HfO₂ (polar orthorhombic Pca2₁) doped with Ca on 3.12% of the cation sublattice and charge-balanced by vacancies on 1.56% of O sites, Hf₃₁CaO₆₃ SQS (one configuration), (001) film strained biaxially by +1%, collective polarization reversal, anions crossing the cation planes, Pbcm-mediated
functional: r2SCAN meta-GGA
remark: not checked against measurements
switching barrier E_b: 182.4 meV per formula unit
energy offset of the reversed-polarization state from the starting state, without dopant migration: -0.1 meV per formula unit
½ΔP on switching, c-axis component: 68.9 μC/cm²

(La, Al) co-doped Ruddlesden-Popper Sr₃Ti₂O₇ (2 La on Sr sites and 2 Al on Ti sites per 2 formula units), lowest arrangement found, stress-free, space group Cmcm, the ideal Ruddlesden-Popper cell's axes a ≤ b
functional: DFT-LDA
remark: the same calculation in PBEsol on the r2SCAN+rVV10 structure missed its lab check
optical relative permittivity parallel to a: 4.86
high-frequency dielectric constant along b: 4.86
c-axis electronic dielectric constant: 4.69